trigonal YTiSbO6 (space group P312); r2SCAN; cell volume per atom 13 Å³/atom
In2TeSe (space group R3m); r²SCAN+rVV10; net spin moment 0.0 μ_B/atom
Zr2Sb (space group I4/mmm); r2SCAN; formation energy -0.7 eV atom⁻¹
orthorhombic NaCd3O4 (sodium cadmium oxide) (space group Cmmm); r2SCAN; elongation ratio of the Wulff shape 1; flatness of the Wulff construction 1.09; weighted surface energy γ̄ (Wulff shape) 0.639 J m⁻²; formation energy of a 5 nm nanoparticle -1.119 eV atom⁻¹; sphericity (Wulff construction) 0.81